Calculated properties

We ran hybrid DFT (HSE06) on a N_O center in quartz-type GeO2 (charge 0, spin 1/2, about C1 symmetry, nucleus: Ge with 3 O at 1.74 to 1.75 Å and 1 N at 1.82 Å, 1.82 Å from the atom with the most spin, mean of 2 alike) (remark: the isotropic part lacks core polarization) and found that its isotropic hyperfine coupling A_iso of the ⁷³Ge nucleus is 22.6 MHz and its uniaxial part (A∥ − A_iso)/2 of the Ge-73 hyperfine tensor is -0.55 MHz. We ran PBEsol on HSE06 geometries on interstitial Ge in zinc-blende SiGe [F-43m] (an ordered alloy, charge +1, spin 1/2, about Cs symmetry, nucleus: Ge with 3 Si at 2.39 to 2.42 Å and 1 Ge at 2.48 Å, 3.19 Å from the atom with the most spin) (remark: this charge is never the stable one; the isotropic part lacks core polarization) and found that its isotropic hyperfine coupling A_iso of the ⁷³Ge nucleus is -15.4 MHz and its uniaxial part (A∥ − A_iso)/2 of the Ge-73 hyperfine tensor is -1.17 MHz. When a Vac_Ge-Vac_Ge pair in alpha-Ge (at the measured lattice, charge -3, spin 1/2, about C1 symmetry, nucleus: Ge with 4 Ge at 2.46 to 2.52 Å, 5.63 Å from the atom with the most spin) is calculated with r2SCAN on HSE06 geometries (remark: probably depends on the cell's size; sensitive to the k-mesh; rough, as it's sensitive to the k-mesh; the isotropic part lacks core polarization), the isotropic hyperfine coupling A_iso of the ⁷³Ge nucleus is -21.4 MHz and the uniaxial part (A∥ − A_iso)/2 of the Ge-73 hyperfine tensor is -1.64 MHz. When Ge on Si's site next to interstitial Cr in diamond cubic Si [Fd-3m] (charge +1, spin 5/2, about C2v symmetry, nucleus: Ge with 4 Si at 2.39 to 2.47 Å and 1 Cr at 2.78 Å, part of the defect, 2.78 Å from the atom with the most spin) is calculated with PBEsol on HSE06 geometries (remark: the isotropic part lacks core polarization), the isotropic hyperfine coupling A_iso of the ⁷³Ge nucleus is 0.46 MHz and the uniaxial part (A∥ − A_iso)/2 of the Ge-73 hyperfine tensor is -0.79 MHz. When B on Si's site next to Ge on Si's site in α-quartz SiO2 [P3221] (charge 0, spin 1/2, about C1 symmetry, nucleus: Ge with 4 O at 1.72 to 1.77 Å, part of the defect, 1.77 Å from the atom with the most spin) is calculated with PBEsol on HSE06 geometries (remark: the isotropic part lacks core polarization), the isotropic hyperfine coupling A_iso of the ⁷³Ge nucleus is 24.2 MHz and the uniaxial part (A∥ − A_iso)/2 of the Ge-73 hyperfine tensor is 0.35 MHz. We ran PBEsol on HSE06 geometries on a Vac_N-Ge_Si pair in β-Si3N4 [P63/m] (charge 0, spin 1/2, on the N site with 3 Si at a mean 1.73 Å, about Cs symmetry, nucleus: Ge with 3 N at 1.90 to 1.95 Å, part of the defect, 2.71 Å from the atom with the most spin) (remark: the isotropic part lacks core polarization) and found that its isotropic hyperfine coupling A_iso of the ⁷³Ge nucleus is 45.1 MHz and its uniaxial part (A∥ − A_iso)/2 of the Ge-73 hyperfine tensor is -5.21 MHz.